Simulation summary

A recoiling O atom in Al2O3 (corundum structure, bonded to 4 Al, 190-atom cell at 0 K, kicked along [-0.77 -0.23 1 0.05], 53° from pointing at a bonded neighbour, on a line that passes 0.6 Å from the O atom 2.5 Å ahead) was studied in r²SCAN molecular dynamics (remark: not checked against measurements), where its energy stored in the relaxed damage (after a recoil of 24.8 eV) equals 11.45 eV. Within HSE06 on r²SCAN geometries, the N primary knock-on atom (PKA) in silicon nitride (β-Si3N4 lattice, site off the triad axes, 3-fold coordinated by Si, cell size 182 atoms, temperature 0 K, [-0.5 1 -0.5 -0.02] knock-on aimed 62° off a bonded neighbour, N atom at a lateral offset of 0.0 Å and a forward distance of 4.8 Å, one event with 29.7 eV transferred to the struck atom) (remark: not checked against measurements) is found to have an energy stored in the relaxed damage of 9.95 eV.